Y2Ni3TiGe4 in P-4m2, #115, Pd dopant on a Ni site (8-fold site), 1 in 12
functional: DFT-LDA
electronic DOS in a window of about ±0.4 eV centered on the Fermi energy: 0.527 states/eV per atom

Zn2Cr3AlSe8 in R-3m, #166
functional: DFT (PBEsol)
maximum site-projected spin moment: 2.879 μB

Sc3RhGaAl2Sn2(010) slab in Amm2, #38, 6.0 Å film
functional: DFT (PBEsol)
remark: doubtful
electronic DOS in a window of about ±0.2 eV centered on the Fermi energy: 0.652 states/eV per atom

Ag2HgSnSe4 in Pmn21, Mo substituting for Ag, 1 in 8
functional: TM
remark: doubtful: it includes the strain energy of another functional's geometry
substitution energy: 1.38 eV

LaZnAl in Imm2, #44, neutral La-site vacancy (site 1 of 2), 24-atom cell
functional: HSE12
remark: doubtful: the average over energy may be far from the value at the Fermi level itself, and can even change the other way
electronic DOS in a window of about ±0.4 eV centered on the Fermi energy: 0.348 states/eV per atom

Ba2SrCl6 in Immm, (110) surface, 8.2 Å film
functional: MS-PBEl
electron affinity: 1.15 eV

SnGe3 in Pmm2, #25
functional: BLYP
theoretical band gap: 0.00 eV

Zr4NiGa in P4/mcc, #124
functional: DFT-LDA
remark: doubtful: it includes the strain energy of another functional's geometry
heat of formation: -0.38 eV atom⁻¹

Ag2S in Cmcm, #63, Cu dopant on an Ag site (6-fold site), 1 in 16
functional: DFT (PBEsol)
substitution energy: -0.06 eV

Ca3Zn2Ge4 in C2/m
functional: PET-OMAD-S (machine-learned potential)
Hill shear modulus: 37.11 GPa
E_VRH: 91.45 GPa
ν (Hill average): 0.232
isotropic aggregate VP: 4.684 km/s
transverse acoustic velocity vT in polycrystalline form: 2.766 km/s
elastic Debye temperature θD: 332.8 K

Ir8Al in I4/mmm
functional: r2SCAN meta-GGA
cell length a: 8.150 Å
lattice parameter c: 3.863 Å
density: 20.25 g cm⁻³
mean NN distance: 2.692 Å
minimum nearest-neighbour distance: 2.689 Å

spinel Mg2VO4
functional: r2SCAN-L
electronic DOS in a window of about ±0.4 eV centered on the Fermi energy: 0.369 states/eV per atom
degree of spin polarisation around EF: 100 %
maximum site-projected spin moment: 0.981 μB

In3GaAs2Sb2 in Pmm2, #25
functional: r2SCAN meta-GGA
atomic volume: 30.2 Å³ per atom

LaRh2PtB in P4/mmm, #123, neutral B-site vacancy, 30-atom cell
functional: r2SCAN meta-GGA
mean outward relaxation of the nearest neighbours around the defect: -0.045 Å
displacement d_max of the most displaced host atom: 0.167 Å

BaCaPt(100) slab in P4/nmm, #129, 4.7 Å film
functional: HSE03
theoretical band gap: 0.00 eV

AgAt in F-43m, neutral At vacancy, 32-atom cell, At-rich
functional: DFT-LDA
remark: doubtful: it includes the strain energy of another functional's geometry
formation enthalpy: 2.14 eV

FrAgF5 in C2/m, #12, neutral Cu interstitial defect, 28-atom cell
functional: TM
electronic DOS in a window of about ±0.4 eV centered on the Fermi energy: 0.266 states/eV per atom

NaRhSe2(11-20) slab in R-3m, #166, 5.7 Å film
functional: DFT-LDA
theoretical band gap: 0.00 eV

MoPAs(010) slab in Cmc21, #36, 5.7 Å film
functional: DFT (PBEsol)
specific surface energy: 1.21 J m⁻²

ScIn3GaN5(11-20) slab in R3m, #160, 3.4 Å film
functional: r2SCAN meta-GGA
E_vac − E_VBM: 4.89 eV

Ga2Al3BSb5As in Cm
functional: DFT (PBEsol)
heat of formation: 0.00 eV atom⁻¹

Na5HCl4(100) slab in I4/mmm, #139, 7.8 Å film
functional: DFT (PBEsol)
specific surface energy: 0.33 J m⁻²

InP, thin (100)-oriented layer, about 14 Å thick
functional: HSE06 hybrid DFT
E_vac − E_VBM: 5.71 eV

IrSn3Pb in Aem2
functional: r2SCAN meta-GGA
atomic volume: 24.2 Å³ per atom